{"formula": "rhombohedral Sc2N", "sg": "R-3m", "case": "Va_N[0] (site 1 of 2), 24-atom host supercell, N-rich regime", "xc": "HSE06 hybrid DFT", "remark": "doubtful: it includes the strain energy of another functional's geometry", "E_f [eV]": 4.8}
{"formula": "WMoIr3Co3", "sg": "P-6m2", "case": "neutral Co vacancy, 24-atom cell, from the pure elements", "xc": "r2SCAN meta-GGA", "remark": "doubtful", "E_f [eV]": 1.8}
{"formula": "orthorhombic Ca3Pd2Au", "sg": "Cmmm", "case": "C_i[0], vs. pure elements, 24 atoms/cell", "xc": "r2SCAN meta-GGA", "E_f [eV]": 1.9}
{"formula": "triclinic TiSn2PtSe8", "sg": "P1", "case": "Va_Sn[0] (site 2 of 2), vs. pure elements, 24 atoms/cell", "xc": "rev-vdW-DF2", "remark": "doubtful: it includes the strain energy of another functional's geometry", "E_f [eV]": 2.1}
{"formula": "tetragonal SrAg2S2", "sg": "I41/amd", "case": "Va_Sr[0], vs. pure elements, 30 atoms/cell", "xc": "r2SCAN meta-GGA", "E_f [eV]": 7.0}
{"formula": "Al4PAs2Sb", "sg": "Amm2", "case": "neutral Al-on-As antisite, 32-atom cell, from the pure elements", "xc": "r²SCAN+D3(BJ)-ATM", "remark": "doubtful: it includes the strain energy of another functional's geometry", "E_f [eV]": 3.5}
{"formula": "tetragonal ScHf2Pt9", "sg": "P4/mmm", "case": "Va_Hf[0], vs. pure elements, 24 atoms/cell", "xc": "r2SCAN meta-GGA", "E_f [eV]": 5.5}
{"formula": "Ag2CuAl2", "sg": "R-3m", "case": "neutral Al vacancy, 35-atom cell, from the pure elements", "xc": "PET-MAD-S 1.6 (machine-learned potential)", "E_f [eV]": 1.1}
{"formula": "rhombohedral Sr4N2BrI", "sg": "R-3m", "case": "Va_Sr[0] (site 1 of 2), vs. pure elements, 32 atoms/cell", "xc": "PET-OMat-S+D3(BJ) (machine-learned potential)", "E_f [eV]": 4.4}
{"formula": "rhombohedral Ir2CoPt", "sg": "R3m", "case": "Va_Co[0], vs. pure elements, 36 atoms/cell", "xc": "MACE-MPA-0 (machine-learned potential)", "E_f [eV]": 1.6}
{"formula": "triclinic SbP", "sg": "P-1", "case": "P_i[0], 36-atom host supercell, Sb-rich regime", "xc": "HSE06+D3(BJ)", "remark": "doubtful: it includes the strain energy of another functional's geometry", "E_f [eV]": 0.2}
{"formula": "YSc2InN4", "sg": "P2/m", "case": "neutral N vacancy (next to 2 In, 3 Sc and 1 Y), 32-atom cell, from the pure elements", "xc": "rev-vdW-DF2", "remark": "doubtful: it includes the strain energy of another functional's geometry", "E_f [eV]": 2.6}
{"formula": "tetragonal Mg6VCrO8", "sg": "P4/mmm", "case": "Va_O[0] (next to 2 Cr and 4 Mg), vs. pure elements, 32 atoms/cell", "xc": "r²SCAN+rVV10", "E_f [eV]": 6.0}
{"formula": "tetragonal Sc2HfRu3", "sg": "P4/mmm", "case": "Va_Sc[0], vs. pure elements, 24 atoms/cell", "xc": "r²SCAN+SOC", "E_f [eV]": 5.4}
{"formula": "tetragonal Rb4IrO4", "sg": "I4/m", "case": "Va_O[0], vs. pure elements, 36 atoms/cell", "xc": "DFT (PBEsol)", "remark": "not the ground state", "E_f [eV]": 3.5}
{"formula": "tetragonal YTiPt6", "sg": "P4/mmm", "case": "Va_Pt[0] (next to 8 Pt and 4 Ti), vs. pure elements, 32 atoms/cell", "xc": "PET-MAD-S 1.6 (machine-learned potential)", "E_f [eV]": 2.0}
{"formula": "Hf2AlN MAX phase", "sg": "P63/mmc", "case": "neutral N-on-Al antisite, 32-atom cell, from the pure elements", "xc": "r²SCAN+SOC", "remark": "doubtful: it includes the strain energy of another functional's geometry", "E_f [eV]": 1.2}
{"formula": "trigonal AuNiBi2", "sg": "P-3m1", "case": "Va_Bi[0], vs. pure elements, 36 atoms/cell", "xc": "DFT-LDA", "remark": "doubtful: it includes the strain energy of another functional's geometry", "E_f [eV]": 2.0}
{"formula": "tetragonal Au4Hf2ZrSn4", "sg": "I-42m", "case": "Au_i[0], vs. pure elements, 33 atoms/cell", "xc": "MS0", "remark": "doubtful: it includes the strain energy of another functional's geometry", "E_f [eV]": 0.4}
{"formula": "orthorhombic SnSiGe2", "sg": "C222", "case": "Va_Si[0] (site 1 of 2), vs. pure elements, 24 atoms/cell", "xc": "SCAN+rVV10", "remark": "doubtful: it includes the strain energy of another functional's geometry", "E_f [eV]": 2.6}
{"formula": "rhombohedral HgZn2S2Se", "sg": "R3m", "case": "S_i[0], vs. pure elements, 24 atoms/cell", "xc": "DFT-LDA", "remark": "doubtful: it includes the strain energy of another functional's geometry", "E_f [eV]": 2.2}
{"formula": "cubic Cd3ZnSe4", "sg": "P-43m", "case": "Zn_Cd[0], vs. pure elements, 32 atoms/cell", "xc": "DFT (PBEsol)", "E_f [eV]": -0.1}
{"formula": "Ge4Si11C", "sg": "Cm", "case": "neutral Si vacancy (site 2 of 11), 32-atom cell, from the pure elements", "xc": "HSE06 hybrid DFT", "remark": "doubtful: it includes the strain energy of another functional's geometry", "E_f [eV]": 3.2}
{"formula": "Ni6In2N", "sg": "Fm-3m", "case": "neutral In vacancy, 36-atom cell, from the pure elements", "xc": "mBEEF", "remark": "doubtful: it includes the strain energy of another functional's geometry", "E_f [eV]": 2.2}
{"formula": "La2ScGe2", "sg": "P4/mbm", "case": "neutral Ge interstitial, 30-atom cell, from the pure elements", "xc": "r2SCAN meta-GGA", "E_f [eV]": -0.6}
{"formula": "Ba2InGa3Ge4", "sg": "P-4m2", "case": "neutral In-on-Ge antisite (site 3 of 3), 30-atom cell, from the pure elements", "xc": "TM", "remark": "doubtful: it includes the strain energy of another functional's geometry", "E_f [eV]": -0.1}
{"formula": "Ca2Pd3Ag", "sg": "R-3m", "case": "neutral Pd vacancy, 24-atom cell, from the pure elements", "xc": "PET-OMat-S (machine-learned potential)", "E_f [eV]": 1.8}
{"formula": "triclinic In2Al4PSb5", "sg": "P1", "case": "P_Al[0] (site 1 of 4), vs. pure elements, 24 atoms/cell", "xc": "r2SCAN meta-GGA", "E_f [eV]": 2.1}
{"formula": "tetragonal RuPt", "sg": "P4/nmm", "case": "Va_Ru[0], 36-atom host supercell, Ru-rich regime", "xc": "DFT (PBEsol)", "remark": "doubtful", "E_f [eV]": 2.4}
{"formula": "tetragonal La2Rh3GaSi4", "sg": "P-4m2", "case": "Va_Si[0] (site 2 of 3), vs. pure elements, 30 atoms/cell", "xc": "DFT (PBEsol)", "E_f [eV]": 2.2}
{"formula": "trigonal SrCuO6I", "sg": "P312", "case": "I_i[0], vs. pure elements, 27 atoms/cell", "xc": "r2SCAN meta-GGA", "remark": "doubtful: two programs disagree under PBEsol", "E_f [eV]": 2.8}
{"formula": "Nb3Mo5", "sg": "Im-3m", "case": "neutral Nb vacancy, 32-atom cell, Nb-rich", "xc": "r²SCAN+SOC", "E_f [eV]": 4.7}